Calculated properties

OFR2 gives bismuth on the antimony site (Bi_Sb) in anti-Th3P4-type Y₄Sb₃ (1 in 12) a density of states within about 0.4 eV of the Fermi level of 0.918 states/eV per atom.
HSE06 predicts that HfTi₂SiO₈ (space group Cmm2) has a lattice constant a of 6.391 Å, a lattice constant b of 6.458 Å and a lattice constant c of 5.923 Å.
r2SCAN gives Y₄Mn₃Re₃Ni₂Si₈ (space group I4̄2m) a density of states within about 0.4 eV of the Fermi level of 0.517 states/eV per atom, a spin polarisation near the Fermi level of -13.39 %, a largest spin moment on one atom of 3.464 μB and an energy of mixing from Y2Mn3NiSi4 and Y2Re3NiSi4 in the P-4m2 structure of -20.27 meV/atom.
SOGGA gives Sr₃Pd₆Sn₃AsP₂ (space group Fmm2) (remark: doubtful: it includes the strain energy of another functional's geometry) a formation energy of -0.8 eV per atom.
HSE06 gives the (001) face of Sc₃Ag₂Ga₄ (space group C2/m) (7.3 Å film) a density of states within about 0.2 eV of the Fermi level of 0.543 states/eV per atom.
r2SCAN gives the (101̄1) face of Rh₂Co₃ (space group R3̄m) (8.9 Å film) a surface energy of 2.4 J/m².
r2SCAN predicts that the (110) surface of CaYIr (space group F-43m) (16.6 Å film) has a mean distance to the nearest neighbour of 2.846 Å, a distance between the film's outermost nuclei of 14.96 Å and a shortest distance between two atoms of 2.665 Å.
MACE-MPA-0 (machine-learned potential) gives Sc₂Pd₈Zn₂In₃Ga (space group Immm) (remark: doubtful: it relaxed to a cell whose proportions differ from the given one's by over 8%) a bulk modulus of 110 GPa.
PET-OMAD-S (machine-learned potential) gives the (110) face of CaPtAl₄ (space group Cmcm) (12.1 Å film) a surface energy of 1.2 J/m².
PBEsol gives a neutral calcium vacancy defect (v_Ca) (site 3 of 3) in Ca₄NBiSe (space group Cmcm) (28-atom cell) a calculated widest gap near the Fermi level of 0.840 eV and a calculated gap between filled and empty levels of 0.000 eV.
HSE06 predicts that RhCu₂ (space group P3̄m1) (remark: doubtful: it includes the strain energy of another functional's geometry) has a formation energy of 0.0 eV per atom.
PBEsol+D3(BJ) predicts that neutral hydrogen at an interstitial site (Hᵢ) in Cd₂HgS₃ (space group P6₃mc) (36-atom cell, from the pure elements) (remark: doubtful: it includes the strain energy of another functional's geometry) has a formation energy of 0.9 eV.
r2SCAN predicts that Lu₂Cu₂Co₂As₃P (space group C2) has a density of 9.244 g/cm³, a mean distance to the nearest neighbour of 2.415 Å, a lattice constant a of 5.514 Å, a lattice constant b of 9.955 Å, a lattice constant c of 5.567 Å and a β of the conventional cell of 90.46 °.
LDA predicts that HfZr₂TiSi₄O₁₆ (space group P4̄m2) (remark: doubtful: it includes the strain energy of another functional's geometry) has a formation energy of -3.4 eV per atom.
HSE06 gives the (110) face of FePt₂Zn (space group P4/mmm) (7.8 Å film) a magnetic moment of 0.9 μB per atom.
r2SCAN-L predicts that the (110) face of Pd₈AgGa₂ (space group C2/m) (11.4 Å film) (remark: doubtful: it includes the strain energy of another functional's geometry) has a surface energy of 1.4 J/m².
r2SCAN gives iodine on the tellurium site (I_Te) in PdTe₂ (space group P3̄m1) (8.33% I) a lattice constant a of 4.069 Å, a lattice constant c of 5.375 Å, a mean distance from the doped site to its 3 nearest neighbours of 2.861 Å and a change in volume per atom of 2.330 %.
r2SCAN gives Zr₁₅C₁₀N₂O₃ (space group P1̄) (far pair) a density of states within about 0.4 eV of the Fermi level of 0.285 states/eV per atom.
PBEsol predicts that neutral antisite tin on the zinc sublattice (Sn_Zn) in Rh₂ZnSn₄ (space group R3̄m) (28-atom cell, from the pure elements) has a formation energy of 0.1 eV.
HSE06 predicts that neutral antisite phosphorus on the cobalt sublattice (P_Co) in dittmarite-type KH₂CoPO₅ (40-atom cell) has a calculated gap between filled and empty levels of 1.006 eV, a net spin moment of the cell of 8 μB and a largest spin moment on one atom of 2.685 μB.
r2SCAN gives a film with its surfaces parallel to the (112̄0) planes of HfAgZn (about 9 Å thick, with Mg for the outermost Ag) a calculated band gap of 0.0 eV.
r2SCAN predicts that Cu substituting for Ni in CaNi2O5 (space group Pmmn) (1 in 8) has a lattice constant a of 3.631 Å, a lattice constant b of 10.42 Å, a lattice constant c of 5.433 Å, a mean distance from the doped site to its 5 nearest neighbours of 1.928 Å and a change in volume per atom of 0.543 %.
MACE-MPA-0 (machine-learned potential) predicts that the (100) face of Zr₄NS (space group I4₁md) (7.9 Å film) has a surface energy of 1.4 J/m².
BEEF-vdW predicts that Ta₅W₂CN₆ (space group P3m1) has a density of states within about 0.4 eV of the Fermi level of 0.306 states/eV per atom.
TM gives Sc₃Cu₄Si₄ (space group C2/m) a density of states within about 0.4 eV of the Fermi level of 0.261 states/eV per atom.
HSE06 gives the (010) face of YbPd₂Si (space group Pnma) (10.3 Å film) (remark: doubtful: it includes the strain energy of another functional's geometry) a surface energy of 1.2 J/m².
r2SCAN gives RhCoNiAl₃ (space group P3m1) a density of states within about 0.2 eV of the Fermi level of 0.269 states/eV per atom, a spin polarisation near the Fermi level of 44.80 % and a largest spin moment on one atom of 1.135 μB.
r2SCAN predicts that Ge₂Si (space group P2₁) has a formation energy of 0.2 eV per atom.
vdW-DF3-opt1 predicts that a neutral Pd vacancy (next to 8 Pd and 4 Sc) in MgScPd6 (space group P4/mmm) (32-atom cell, from the pure elements) (remark: doubtful: it includes the strain energy of another functional's geometry) has a formation energy of 1.8 eV.
r2SCAN+rVV10 predicts that ruthenium on the cobalt site (Ru_Co) in CoAuSn₂ (space group P3̄m1) (1 in 9) (remark: doubtful: it includes the strain energy of another functional's geometry) has a substitution energy of 0.0 eV.
PET-MAD-S 1.6 (machine-learned potential) predicts that the (010) surface of Pt2GeBi (space group Pbcm) (10.9 Å film) has a surface energy of 0.8 J/m².
r2SCAN gives a neutral germanium vacancy defect (v_Ge) (site 2 of 2) in ordered Ge₀.₂₅Si₀.₇₅ (space group P3m1) (32-atom cell, Ge-rich) a formation energy of 3.5 eV.